DFT results

Hf3Zn3C (space group Fd-3m) | DFT (r2SCAN) | Bader volume averaged over Hf sites 14.7 Å3 | Bader volume averaged over Zn sites 17.0 Å3 | Bader volume averaged over C sites 14.1 Å3
RhBi2 (space group P21/c) | DFT (r2SCAN) | Bader volume averaged over Rh sites 20.0 Å3 | Bader volume averaged over Bi sites 27.2 Å3
Na4Ca2SnP4 (space group Cc) | r2SCAN+rVV10 | Bader volume averaged over Na sites 10.6 Å3 | Bader volume averaged over Ca sites 14.8 Å3 | Bader volume averaged over Sn sites 20.3 Å3 | Bader volume averaged over P sites 43.1 Å3
Rb2Ga3 (space group I4/mmm) | DFT (r2SCAN) | Bader volume averaged over Rb sites 29.6 Å3 | Bader volume averaged over Ga sites 29.5 Å3
NaIrTl2H6 (space group P-3m1) | DFT (r2SCAN) | Bader volume averaged over Na sites 9.8 Å3 | Bader volume averaged over Ir sites 18.5 Å3 | Bader volume averaged over Tl sites 33.6 Å3 | Bader volume averaged over H sites 8.5 Å3
Sr2Mg5In3 (space group Ibam) | DFT (r2SCAN) | Bader volume averaged over Sr sites 23.1 Å3 | Bader volume averaged over Mg sites 14.7 Å3 | Bader volume averaged over In sites 54.6 Å3
C20H40CuN6O8 (space group P-1) | r2SCAN+rVV10 | Bader volume averaged over N sites 13.3 Å3 | Bader volume averaged over H sites 4.8 Å3 | Bader volume averaged over Cu sites 10.1 Å3 | Bader volume averaged over C sites 8.8 Å3 | Bader volume averaged over O sites 18.0 Å3
KLiBr2 (space group Cmcm) | r2SCAN+rVV10 | Bader volume averaged over K sites 21.8 Å3 | Bader volume averaged over Li sites 3.8 Å3 | Bader volume averaged over Br sites 44.4 Å3
RbAgSrCl4 (space group P21/m) | r2SCAN+rVV10 | Bader volume averaged over Rb sites 28.7 Å3 | Bader volume averaged over Ag sites 21.7 Å3 | Bader volume averaged over Sr sites 19.0 Å3 | Bader volume averaged over Cl sites 32.8 Å3
La3Co (space group Cmcm) | DFT (r2SCAN) | Bader volume averaged over La sites 32.7 Å3 | Bader volume averaged over Co sites 24.4 Å3
CuAgAu4 (space group Cmmm) | DFT (r2SCAN) | Bader volume averaged over Cu sites 11.9 Å3 | Bader volume averaged over Ag sites 14.8 Å3 | Bader volume averaged over Au sites 18.4 Å3
Pd5Pt2Zn2 (space group Cc) | DFT (r2SCAN) | Bader volume averaged over Pd sites 15.2 Å3 | Bader volume averaged over Pt sites 17.4 Å3 | Bader volume averaged over Zn sites 10.8 Å3